crystal & symmetry & method & result \\
\hline
Ga7BSe20 & #8 & rev-vdW-DF2 & density 5.03 g/cm³; energy above competing phases 34 meV/atom \\
Zr2O & P-31m & r²SCAN & shear modulus 95 GPa; Young's modulus 241 GPa \\